Q: What does B3LYP-D4/C-PCM give for the first intermediate in the aqueous cleavage of the Si-O bond of Si(OH)F2-OSiH3 (a cluster model of SiO2) by F⁻ (2 further explicit waters, etchant at 1 mol/L, associative path; at this point: adduct)?
A: The Si–O distance to the leaving group is 1.670 Å.

Q: What does B3LYP-D4/C-PCM give for the first transition state in the aqueous cleavage of the Si-O bond of Si(OSiH3)3-OH (a cluster model of SiO2) by HF2⁻ with NH4⁺ (3 further explicit waters, etchant at 1 mol/L, its parts already together, associative path; at this point: Si-F forms)?
A: The Si–O distance to the leaving group is 1.654 Å, the magnitude of the imaginary frequency ν‡ is 137 cm⁻¹, the Si-F distance (forming bond) is 2.245 Å and the entering group–reaction centre–leaving group angle is 79 degrees.